* Ir(111)-(2×2) with 0.25 ML of O in fcc sites, N atom (bonded to O, and to Ir of the surface) of intact adsorbed NO, coverage 0.98 per nm²: r²SCAN on r²SCAN+rVV10 geometries net Bader charge of the nitrogen atom in the ground state 0.25 e, atoms-in-molecules (AIM) charge on N with the core vacancy present and its charge counted -0.31 e, gain in QTAIM electron population of the adsorbate due to the core hole (exaggerates the charge transfer) 1.14